| Crystal | Symmetry | Functional | Remark | Result |
|---|---|---|---|---|
| Nb3Ni5Sb5 | C2 | r²SCAN | - | electron effective mass for density of states calculations 2.5 m_e; CB effective density of states at room temperature 9.8e+19 per cm³; energy difference between the first and second conduction bands 0.06 eV; valence-band hole effective mass 1.3 m_e; m*_DOS,h 2.4 m_e; 300 K effective density of valence-band states N_V 9.3e+19 per cm³ |
| Fe2CoB2 | Immm | r²SCAN | metallic, and in good metals electrons carry most of the heat | bulk modulus divided by modulus of rigidity 1.95; longitudinal elastic wave velocity (v_l) 7.44 km s⁻¹; transverse acoustic velocity 4.10 km s⁻¹; average sound velocity 4.57 km s⁻¹; Θ_D 662 K; minimum lattice thermal conductivity 2.1 W/m-K |